Simulation summary

[r²SCAN+rVV10] WCl5 adsorbed on CH3-terminated Si(111), with one CH3 on each top Si atom, coverage 0.87 per nm², intact (remark: the gap nearly closes, so it's sensitive to the cell and method): surface deformation energy = 0.01 eV, adsorbate contribution to the deformation energy = 0.03 eV, ΔE_int of the deformed adsorbate and slab = -0.63 eV, E_ads,nl (nonlocal dispersion part of the adsorption energy) = -0.28 eV, ΔZPE_ads = 0.01 eV, highest-frequency harmonic mode of the adsorbate = 423 1/cm
[r²SCAN-D4//ωB97X-D3(BJ)] gas-phase abstraction Sc(Me-amd)3 + OH → Sc(CH3NC(CH2)NCH3)(Me-amd)2 + H2O, Me-amd: N,N'-dimethylacetamidinate (remark: the same calculation in ωB97M-V missed its lab check on activation energies): doublet TS enthalpy relative to isolated reactants (T = 298 K) = -47.4 kJ mol⁻¹